First-principles data

Compound  System  Theory  Remark  Result
4H-SiC(0001), with one H on each top Si atom  etch step (*C)3SiH + OH(g) → (*C)3Si• + H2O(g) (OH• taking H), 0.98 nm² cell  HSE06-D3(BJ)//r2SCAN+rVV10  on the hexagonally stacked one of this polytype's two terraces  calculated gap of the thin slab with its surface states (before the step) 3.44 eV; highest occupied level of the slab (before the step, relative to vacuum) -6.51 eV; lowest unoccupied level of the slab (before the step, relative to vacuum) -3.07 eV; calculated gap of the thin slab with its surface states (after the step, with any gaseous product gone) 2.21 eV; highest occupied level of the slab (after the step, with any gaseous product gone, relative to vacuum) -5.64 eV; lowest unoccupied level of the slab (after the step, with any gaseous product gone, relative to vacuum) -3.43 eV
an O vacancy with 2 N in place of 2 O beside it near the interface of amorphous Al2O3 on amorphous InGaZnO4  0.7 Å into the amorphous InGaZnO4 from interface 2  HISS  one site in one model; shallow levels aren't counted; the defect moves or rebonds away from this site; includes a wider rearrangement of the stack  stable charge with the Fermi level at the VBM of amorphous InGaZnO4 4 e; stable charge with the Fermi level at the CBM of amorphous InGaZnO4 0.00 e
gas-phase reaction Rh(EtCp)(cod) → Rh(cyclo[C(CH2)CHCHCHCH])(cod) + CH3  cod: 1,5-cyclooctadiene  r2SCAN-D4//PBE0-D3(BJ)  not checked against measurements  reaction enthalpy at 298 K 290.3 kJ/mol
first intermediate in the aqueous cleavage of the Si-O bond of SiF3-OSi(OH)3 (a cluster model of SiO2) by acid hydrolysis with H3O⁺  3 further explicit waters, etchant at 1 mol/L, associative path; at this point: adduct  B3LYP-D4/C-PCM  -  Si-O distance (bond to the leaving group) 1.622 Å
cubic diamond (carbon)  monovacancy, charge -2, spin 1, about C3v symmetry, nucleus: C with 4 C at 1.49 to 1.55 Å, 1.49 Å from the atom with the most spin, mean of 3 alike  r2SCAN on HSE06 geometries  in a test radical the isotropic part was over 25% off the all-electron value  isotropic ¹³C hyperfine coupling a -10.2 MHz; axial ¹³C hyperfine coupling b (A∥ = a + 2b) 0.70 MHz
complex of RhClF5 with AlCl2F formed when RhF6 and AlCl3 exchange ligands in the gas phase  quartet state  ωB97X-D3(BJ)  -  entropy at 298 K and 1 bar relative to the separated reactants -137.3 J/(mol K); F-Al distance (additional bond between the two reactants) 1.77 Å; F-Al Mayer bond order (additional bond between the two reactants) 0.67; total Hirshfeld charge on the first reactant's atoms -0.37 e; net spin population on the first reactant's atoms 1.98
the aqueous reaction H2O2 + SiCl(SiH3)3 → HCl + Si(OOH)(SiH3)3  undissociated molecules at 1 mol/L in pure water, no explicit solvent  ωB97M-V/C-PCM//B3LYP-D4  checked against only a few measurements  Gibbs energy of reaction at 25 °C 29.3 kJ/mol
a free-standing (010) film of 7 cation layers cut from polar orthorhombic (Pca21) ZrO2  polar axis c, bare  r2SCAN+rVV10  not checked against measurements  mean bond length of O bound to 2 cations (at the face with the lower vacuum level) 1.99 Å; mean Bader charge of O bound to 2 cations (at the face with the lower vacuum level) -1.23 e; mean bond length of O bound to 4 cations (at the face with the lower vacuum level) 2.23 Å; mean Bader charge of O bound to 4 cations (at the face with the lower vacuum level) -1.38 e
InGaZnO4 quenched into the amorphous state at 3 K ps⁻¹  In atom (bonded to 5 O; 1.97 Å from the defect) at an O vacancy (charge +2; the missing O was bonded to 2 In, 1 Ga and 1 Zn; nearest metals In at 2.0 Å, Zn at 2.1 Å, Ga at 2.3 Å, In at 2.8 Å and In at 2.8 Å)  LAK on r2SCAN geometries  such values missed their lab check, which had only other elements; a learned potential made the glass; includes a lasting rearrangement of the glass; the sign means little, as η is near 1  quadrupole coupling C_Q of ¹¹⁵In -157 MHz
Sn cluster of 5 atoms on the hydroxylated α-Al2O3(0001) surface, with 15.3 bridging OH per nm²  no chemical reaction with the support  DFT (PBEsol)  the same calculation in r2SCAN+rVV10 missed its lab check; may include a change of the surface itself; the flat form isn't level  energy of the heaped or upright form less the flat-lying form -0.69 eV
amorphous InGaZnO_x (In/Ga/Zn molar ratio 2/1/1)  Zn atom (bonded to 4 O; 3.80 Å from the defect) at interstitial H (charge -1; as H on metal; nearest metals Zn at 1.7 Å, In at 1.9 Å, In at 2.6 Å, Zn at 2.7 Å and In at 3.0 Å)  HSE06 on r2SCAN geometries  such values missed their lab check; a learned potential made the glass; usually not the lowest form at this charge  quadrupole coupling C_Q of ⁶⁷Zn 17.0 MHz
TeCl6²⁻ (aq)  singlet with an octahedral ligand arrangement  ωB97M-V/SMD//B3LYP-D4 with no outer waters  -  Wiberg bond order from Te to Cl 0.48
Mo(CO)6 on Si-terminated Mo3Si(110)  -  rev-vdW-DF2  -  longest Mo-C bond length within the adsorbate 2.07 Å; longest C-O bond length within the adsorbate 1.16 Å
gas-phase oxygen transfer MoO2(acac)2 + CO → MoO(acac)2 + CO2  acac: acetylacetonate  transition-state theory with Eckart tunneling on r2SCAN-D4//ωB97X-D3(BJ)  the same calculation in ωB97M-V missed its lab check on rates; spin-contaminated  log10 of the rate constant in cm³ molecule⁻¹ s⁻¹ (100 °C, high-pressure limit) -25.6; log10 of the rate constant in cm³ molecule⁻¹ s⁻¹ (200 °C, high-pressure limit) -23.1; log10 of the rate constant in cm³ molecule⁻¹ s⁻¹ (300 °C, high-pressure limit) -21.4; log10 of the rate constant in cm³ molecule⁻¹ s⁻¹ (400 °C, high-pressure limit) -20.2
amorphous In-Ga oxide (In:Ga = 3:1)  O atom (neighbours Ga at 1.84 Å (which has 4 O), In at 2.11 Å (5 O), In at 2.21 Å (6 O); 2.57 Å from the defect) at an O vacancy (charge 0; the missing O was bonded to 2 In and 2 Ga; nearest metals Ga at 1.8 Å, In at 1.9 Å, Ga at 2.2 Å, In at 2.7 Å and Ga at 3.3 Å), 1 eV broadening, energy scale calibrated to ZnO's measured peak  r2SCAN with half a core hole  such values missed their lab check; a learned potential made the glass; it may ionize in a larger cell  onset of the O K-edge absorption (where the cross-section reaches 0.25 Mb) 531.59 eV; centroid of the O K-edge absorption (over 528 to 548 eV) 538.59 eV; peak energy of the O K-edge absorption (1st of 3 peaks) 533.5 eV; peak energy of the O K-edge absorption (2nd of 3 peaks) 537.6 eV; peak energy of the O K-edge absorption (3rd of 3 peaks) 543.2 eV
the reaction Si2* → 2 Si* on Al-terminated γ-TiAl(110)  -  optB88-vdW//rev-vdW-DF2  the same calculation in rev-vdW-DF2 missed its lab check; the saddle has no imaginary mode on a rigid slab  activation barrier from the adsorbed reactant 0.52 eV